{"formula": "P_N at the 180° (21-30) domain wall in wurtzite GaN", "case": "IDB* structure, kink-kink separation 2.5 cells, kink-mediated wall motion using the existing kinks, defect charge state q = 0, areal density 1/(87 Å²) on the wall", "xc": "PBEsol on r2SCAN+rVV10 geometries", "remark": "not checked against measurements", "barrier to the wall stepping through the defect in the more favourable direction [eV]": 0.934, "energy barrier for the domain wall to step through the defect in the harder direction [eV]": 0.941, "overall activation energy for the domain wall to cross the defect, easier direction [eV]": 1.233, "ΔE_barrier for the DW to pass the defect, overall, harder direction [eV]": 1.260, "DW migration barrier, defect-free, same wall area [eV]": 1.095}
{"formula": "Mn in place of Al at the 180° domain wall on (11-20) in wurtzite AlN", "case": "the armchair inversion boundary, charge -1, one defect per 107 Å² of wall, wall moving held flat", "xc": "LDA on r2SCAN+rVV10 geometries", "remark": "not checked against measurements; uncorrected for its images' field, which can attract the wall", "barrier to the wall stepping through the defect in the more favourable direction [eV]": 1.846, "energy barrier for the domain wall to step through the defect in the harder direction [eV]": 1.846, "overall activation energy for the domain wall to cross the defect, easier direction [eV]": 2.013, "ΔE_barrier for the DW to pass the defect, overall, harder direction [eV]": 2.013}
{"formula": "Mg in place of Ga at the 180° domain wall on (11-20) in wurtzite GaN", "case": "the armchair inversion boundary, charge -1, one defect per 114 Å² of wall, wall moving held flat", "xc": "LDA on r2SCAN+rVV10 geometries", "remark": "not checked against measurements; uncorrected for its images' field, which can attract the wall", "barrier to the wall stepping through the defect in the more favourable direction [eV]": 2.191, "energy barrier for the domain wall to step through the defect in the harder direction [eV]": 2.191, "overall activation energy for the domain wall to cross the defect, easier direction [eV]": 2.319, "ΔE_barrier for the DW to pass the defect, overall, harder direction [eV]": 2.319}
{"formula": "Ge_Ga at the 180° (21-30) domain wall in wurtzite GaN", "case": "IDB* structure, kink-kink separation 2.5 cells, kink-mediated wall motion using the existing kinks, defect charge state q = +1, areal density 1/(87 Å²) on the wall", "xc": "r2SCAN+rVV10", "remark": "not checked against measurements; uncorrected for its images' field, which can attract the wall", "barrier to the wall stepping through the defect in the more favourable direction [eV]": 1.340, "energy barrier for the domain wall to step through the defect in the harder direction [eV]": 1.341, "overall activation energy for the domain wall to cross the defect, easier direction [eV]": 1.341, "ΔE_barrier for the DW to pass the defect, overall, harder direction [eV]": 1.406}
{"formula": "Y_Ga at the 180° (11-20) domain wall in wurtzite GaN", "case": "armchair polarity-inversion boundary, defect charge 0, one per 114 Å² of interface, migration without kinks or bulging", "xc": "HSE06 on r2SCAN+rVV10 geometries", "remark": "not checked against measurements", "barrier to the wall stepping through the defect in the more favourable direction [eV]": 2.006, "energy barrier for the domain wall to step through the defect in the harder direction [eV]": 2.006, "overall activation energy for the domain wall to cross the defect, easier direction [eV]": 2.382, "ΔE_barrier for the DW to pass the defect, overall, harder direction [eV]": 2.382, "DW migration barrier, defect-free, same wall area [eV]": 2.262}